Computed values

crystal & system & theory & remark & result \\
\hline
bare NiAl(110) & surface Ni atom (bonded to 6 Al and 4 Ni, and to Cl of the adsorbate; 0.1 Å below the adsorbate-free surface's top heavy atom) beside reacted SiH3Cl (split into SiH3 (on Ni) and Cl (on Al and Ni)), coverage 1.08 per nm² & RPBE ΔSCF on r2SCAN+rVV10 geometries & its lab check passed, but had no case like this; other products may be lower & E$_{B}$(Ni 2p3/2) (E$_{F}$ = 0, calibrated to one experimental line) 852.41 eV; Ni 2p3/2 chemical shift referenced to the substrate's own Ni 2p3/2 line -0.46 eV \\
bare, unpassivated NiSi(010) (space group No. 62, Pnma setting, b shortest) & surface Ni atom (bonded to 6 Si, and to Si of the adsorbate; 1.3 Å below the adsorbate-free surface's top heavy atom) beside reacted SiH2 (split into SiH (on Ni and Si) and H (on Ni)), adsorbate coverage of 0.89 per nm² & PBEsol ΔSCF on r2SCAN+rVV10 geometries & its lab check passed, but had no case like this; the thin slab distorts; the surface is metastable, as it has a lower form; its calibration, in a metal, may not carry over; other products may be lower & E$_{B}$(Ni 2p3/2) (E$_{F}$ = 0, calibrated to one experimental line) 853.36 eV \\